DFT results

We ran PBE on AgCuAl3 in #10 (under uniaxial strain of +1% in the [100] direction) and found that its N(E) within ~0.2 eV of E_F is 0.273 states/eV per atom.
When YInN2 in #123 is calculated with LDA (remark: doubtful), the N(E) within ~0.2 eV of E_F is 0.030 states/eV per atom.